{"formula": "CsZnSb", "sg": "P63/mmc", "xc": "PBEsol", "remark": "doubtful", "electron band mass [mₑ]": 0.05}
{"formula": "MgLa2YN", "sg": "P4/mmm", "xc": "AM05", "remark": "without LO-TO splitting", "top zone-centre optical mode [cm-1]": 339}
{"formula": "Cs2CoS2F", "sg": "P-3m1", "xc": "HSE06", "computed direct gap E_g,dir [eV]": 2.211, "Voigt–Reuss–Hill shear modulus [GPa]": 32.57, "Young's modulus (Voigt–Reuss–Hill average) [GPa]": 80.99, "elastic modulus C11 [GPa]": 105.0, "elastic modulus C12 [GPa]": 24.48, "elastic modulus C13 [GPa]": 27.28}
{"formula": "ScAl5N6", "sg": "P3m1", "xc": "LDA", "computed E_gap [eV]": 2.90}
{"formula": "Ti2ZnGe", "sg": "I4/mmm", "xc": "HSE12", "remark": "without LO-TO splitting", "top zone-centre optical mode [cm-1]": 308}
{"formula": "silver aluminum telluride", "sg": "I-42d", "case": "(110)-plane biaxial strain: +1.6%", "lab value": "unstrained AgAlTe2 (chalcopyrite, I-42d): band gap 2.27 eV (300 K)", "xc": "AM05", "computed E_gap [eV]": 1.06}
{"formula": "ReFeB2", "sg": "Amm2", "xc": "PBEsol", "density of states within about 0.2 eV of the Fermi energy [states/eV per atom]": 0.634, "Fermi velocity averaged over the Fermi surface [10⁵ m/s]": 3.195, "spin polarization near E_F [%]": -39.95, "Voigt–Reuss–Hill shear modulus [GPa]": 147.4, "Young's modulus (Voigt–Reuss–Hill average) [GPa]": 386.0, "largest atomic spin magnetic moment [Bohr magnetons]": 1.365}
{"formula": "Mg5Y", "sg": "P4/mmm", "xc": "r2SCAN", "E_form [eV/atom]": -0.05}
{"formula": "Ba3SrGe2Se8", "sg": "Pm", "xc": "PET-OMat-S (machine-learned potential)", "cell volume per atom [Å³/atom]": 31.9}
{"formula": "HfRuIrAl", "sg": "F-43m", "case": "at the lattice parameters of TiRuIrAl", "xc": "PBEsol", "remark": "without LO-TO splitting", "top zone-centre optical mode [cm-1]": 340}
{"formula": "ZrPtZn", "sg": "P-62m", "xc": "SevenNet-0 (machine-learned potential)", "bulk modulus B [GPa]": 138}
{"formula": "NbVSe5", "sg": "C2", "xc": "HSE12s", "remark": "doubtful: the cell and its end members may not have kept one structure", "mixing energy relative to Nb2Se5 and V2Se5 in the C2/c structure [meV atom⁻¹]": 236.7}
{"formula": "Zr5Pt3", "sg": "P-4m2", "xc": "PBEsol", "bulk modulus B [GPa]": 163}
{"formula": "Ta3Mn3Ir3Al2Tl", "sg": "Imm2", "xc": "PBEsol", "cell volume per atom [Å³/atom]": 14.4}
{"formula": "CaHfGeO5", "sg": "C2/c", "case": "(001)-plane biaxial strain: +3%", "xc": "PBEsol", "energy difference ΔE with respect to the unstrained lattice [meV atom⁻¹]": 14.27, "mean in-plane stress σ_∥ (positive = tensile) [GPa]": 5.529}
{"formula": "CsRbLi2I4", "sg": "Imm2", "case": "(100)-plane biaxial strain: +2%", "xc": "DSH", "computed direct gap E_g,dir [eV]": 6.408}